## triclinic KCN6O2 (space group P-1)
PBEsol results
bulk modulus: 16 GPa

## trigonal CrTaN (space group P31m)
SevenNet-0 (machine-learned potential) results
bulk modulus: 272 GPa